First-principles data

orthorhombic LaCeTe$_6$ (space group Amm2, No. 38), isolated sheet, 1L by DFT (LDA) (remark: doubtful) → work function 5.08 eV
monoclinic ordered RuGe$_{0.5}$Si$_{0.5}$ (space group P2$_1$, No. 4), (100) surface, 14.4 Å thick by DFT-PBE → work function 4.56 eV
Ta4NbC5 (space group C2/m), (100) surface, 4.6 Å film by DFT-PBE → work function 4.46 eV
trigonal CuPtCo (space group P3m1, No. 156), (11-20) surface, 5.3 Å thick by DFT-r2SCAN → work function 4.68 eV